Simulation summary

PBEsol gives a substitutional Si impurity at the P site in trigonal In$_{3}$PAs$_{2}$ in P3m1 (1 out of 4) a substitution energy E$_{sub}$ of 1.48 eV.
r2SCAN gives a substitutional Ga impurity at the Ge site (site 1 of 4) in monoclinic Sn$_{3}$Ge$_{4}$SeTe$_{6}$ in Cm (1 out of 12) (remark: doubtful) a substitution energy E$_{sub}$ of -0.19 eV.